Calculated properties

compound	space group	system	method	Bader charge of the Cr atom (defect charge +1) [e]	Bader charge of the Cr atom (defect charge 0) [e]	Bader charge of the Cr atom (defect charge -1) [e]
In3AlAs4	P-43m	Cr_Al center, ordered phase of the alloy	r²SCAN+rVV10	1.04	1.04	0.95